Task: estimate the SevenNet-l3i5 (machine-learned potential) result for FeNi₂ [I4/mmm].
Answer: lowest Γ-point phonon frequency excluding acoustic modes (imaginary reported as negative) 158.8 cm-1

Q: What does PET-MAD-S 1.6 (machine-learned potential) give for Ca₂F₃Cl [R3m]?
A: The lowest Γ-point phonon frequency excluding acoustic modes (imaginary reported as negative) is 102.3 cm-1.

Q: What does MACE-MPA-0 (machine-learned potential) give for Pb₄SnSe₅ [I4/mmm]?
A: The lowest Γ-point phonon frequency excluding acoustic modes (imaginary reported as negative) is -55.53 cm-1.

Task: estimate the PET-OMat-S (machine-learned potential) result for Ru₂PtNi₂Al₅ [P4/mmm].
Answer: lowest Γ-point phonon frequency excluding acoustic modes (imaginary reported as negative) 64.73 cm-1

Task: estimate the EAM (force field) result for CoAg [P-6m2].
Answer: lowest Γ-point phonon frequency excluding acoustic modes (imaginary reported as negative) 107.3 cm-1

Q: What does SevenNet-l3i5+D3(BJ) (machine-learned potential) give for ordered ZrNCl₀.₅Br₀.₅ [R3m]?
A: The lowest Γ-point phonon frequency excluding acoustic modes (imaginary reported as negative) is 86.29 cm-1.

Q: What does DFT-PBE give for ordered CdS₀.₂Se₀.₄Te₀.₄ [R3m]?
A: The lowest Γ-point phonon frequency excluding acoustic modes (imaginary reported as negative) is 19.83 cm-1.

Q: What does SevenNet-0 (machine-learned potential) give for Co2AsSb [Cm]?
A: The lowest Γ-point phonon frequency excluding acoustic modes (imaginary reported as negative) is 35.54 cm-1.

Q: What does PET-OMat-S (machine-learned potential) give for CoCuAl [I4mm]?
A: The lowest Γ-point phonon frequency excluding acoustic modes (imaginary reported as negative) is 197.0 cm-1.

Task: estimate the PET-OMat-S (machine-learned potential) result for Ni3Cu2Al5 [P4/mmm].
Answer: lowest Γ-point phonon frequency excluding acoustic modes (imaginary reported as negative) 88.23 cm-1

Q: What does DFT-PBE give for AlBAsSb [R3m]?
A: The lowest Γ-point phonon frequency excluding acoustic modes (imaginary reported as negative) is 63.73 cm-1.

Q: What does PBE+D3(BJ) give for ordered InSe₀.₅S₀.₅ [R3m]?
A: The lowest Γ-point phonon frequency excluding acoustic modes (imaginary reported as negative) is 41.54 cm-1.